We ran GGA-PBEsol on B2 NiMn (Pm-3m) (+1.6% strain applied along the [110] axis) and found that its lowest optical phonon at the zone centre (negative if imaginary) is 251.4 cm⁻¹.
When Ta<sub>2</sub>Si<sub>3</sub>C<sub>5</sub> (P3m1) (-1.5% strain applied along the [0001] axis) is calculated with r²SCAN, the lowest optical phonon at the zone centre (negative if imaginary) is 64.83 cm⁻¹.
When Ba<sub>2</sub>Ni<sub>3</sub>Ga (Pmm2) is calculated with HSE, the lowest optical phonon at the zone centre (negative if imaginary) is 62.55 cm⁻¹.
When CaAlPO (P63mc) is calculated with PET-MAD-S 1.6+D3(BJ) (machine-learned potential), the lowest optical phonon at the zone centre (negative if imaginary) is 102.3 cm⁻¹, the mean lattice thermal conductivity at 300 K is 12.62 W/(m K), the lattice thermal conductivity across the c axis at 300 K is 14.09 W/(m K), the lattice thermal conductivity along the c axis at 300 K is 9.691 W/(m K) and the mean lattice thermal conductivity at 300 K with a single isotope of each element is 12.80 W/(m K).
We ran HSE on LiAuH<sub>2</sub> (R-3m) (-3% strain applied along the [11-20] axis) and found that its lowest optical phonon at the zone centre (negative if imaginary) is 211.3 cm⁻¹.
When beta-Ga<sub>2</sub>O<sub>3</sub> (under biaxial strain of +3% in the (010) plane) is calculated with GGA-PBEsol, the lowest optical phonon at the zone centre (negative if imaginary) is 103.9 cm⁻¹, the mean electronic relative permittivity is 4.309 and the long-wavelength refractive index (mean over directions) is 2.076. Measurements on unstrained Ga2O3 (C2/m) find an electronic permittivity of 3.61 and a refractive index of 1.93.
We ran EAM (force field) on FePdPt2 (P4/mmm) (-0.75% uniaxial strain along [110]) and found that its lowest optical phonon at the zone centre (negative if imaginary) is 110.2 cm⁻¹.
When SnGe<sub>3</sub>Si<sub>6</sub> (Imm2) (under biaxial strain of +3% in the (100) plane) is calculated with r²SCAN (remark: doubtful: differences from other cells or methods may come from unequal k-meshes, smearings or other settings), the lowest optical phonon at the zone centre (negative if imaginary) is 61.29 cm⁻¹.
When SiO<sub>2</sub> (I-42d) is calculated with GGA-PBEsol, the lowest optical phonon at the zone centre (negative if imaginary) is 130.7 cm⁻¹, the mean electronic relative permittivity is 2.238, the long-wavelength refractive index (mean over directions) is 1.496 and the birefringence (extraordinary less ordinary index) is 0.004. In the lab, SiO2 (amorphous) shows a refractive index of 1.458 (visible). In the lab, SiO2 (phase not stated) shows an electronic permittivity of 2.3 (square of refractive index). In the lab, SiO2 (quartz, P3121) shows a size of the birefringence of 0.009 (approximate value).
When La<sub>2</sub>P (I4<sub>1</sub>/amd) is calculated with MACE-MPA-0 (machine-learned potential), the lowest optical phonon at the zone centre (negative if imaginary) is 66.05 cm⁻¹.
When InGaB<sub>2</sub>P<sub>4</sub> (Amm2) is calculated with GGA-PBEsol, the lowest optical phonon at the zone centre (negative if imaginary) is 56.33 cm⁻¹.
We ran r²SCAN on LaNbSe<sub>4</sub> (P2/c) and found that its lowest optical phonon at the zone centre (negative if imaginary) is 43.42 cm⁻¹.